At the PBEsol ΔSCF on r2SCAN+rVV10 geometries level, a surface Cu atom (bonded to 9 Cu, and to Br of the adsorbate; level with the adsorbate-free surface's top heavy atom; one of 6 alike) beside reacted Br2 (split into 2 × Br (on Cu)) on adsorbate-free Cu (111) facet (θ = 1.14 nm⁻²) (remark: other products may be lower) shows an E_B(Cu 2p3/2) (E_F = 0, calibrated to one experimental line) of 932.62 eV and a Cu 2p3/2 chemical shift referenced to the substrate's own Cu 2p3/2 line of -0.19 eV.